First-principles data

Formula & Symmetry & Case & Method & Volume [Å³/atom] \\
\hline
BiCuH4 & No. 65 & - & r2SCAN+D3(BJ)-ATM & 11.1 \\
manganous chloride & No. 12 & (001) plane strained biaxially by -2% & rev-vdW-DF2 & 21.7 \\
LiNaS2 & No. 187 & - & PBE & 19.8 \\
NiCoGeSi & No. 26 & -3% [100] uniaxial strain & MACE-MPA-0 (machine-learned potential) & 12.6 \\
BaPbZr2O6 & Pmm2 & +3% biaxial strain in the (001) plane & SevenNet-0 (machine-learned potential) & 15.9 \\
Li4VCO6 & C2 & - & r²SCAN & 9.7 \\
MnVTa2 & No. 10 & (001) plane strained biaxially by +2% & vdW-DF-cx & 15.2 \\
Hf2PbSnO6 & No. 38 & (010) plane strained biaxially by -1% & LDA & 13.5 \\